Calculated properties

crystal; symmetry; system; theory; remark; result
Mo1 S2 Te2 Ti1; P-6m2; -; HSE12; -; electronic density of states near the Fermi level (within about 0.2 eV) 0.237 states/eV per atom
Al2 In1 Lu1 O6; P4/mmm; -; DFT-PBEsol; without LO-TO splitting; ω_max(Γ) 834 cm⁻¹
As2 In3 Sb1; P31m; -; DFT-PBEsol; -; volume per atom 30.3 A^3/atom
Ga1 Hf1 Na1 Te4; Cm; -; DFT-PBEsol; -; E_form -0.57 eV per atom
HfTaSeTe3; Pm; -1% biaxial strain in the (001) plane; DFT-r2SCAN; -; electronic density of states near the Fermi level (within about 0.2 eV) 0.440 states/eV per atom
Ru2 Y3 Zn4; C2/m; -; DFT-r2SCAN; -; Debye temperature ΘD from the average sound velocity 241.5 K
Ni1 Pt9 Ta2; P4/mmm; -; DFT-r2SCAN; doubtful; bulk modulus B0 256 GPa
Ag1 As3 Si2; Cc; -; WC; doubtful: it includes the strain energy of another functional's geometry; E_form 0.05 eV per atom